Computed values

Pt<sub>3</sub>Sn/Ru/Pt(111) under −1.2% strain at 100 °C / RPBE energies in a Boltzmann average over cells with 0 to 3 CO / CO* coverage: 0.004 ML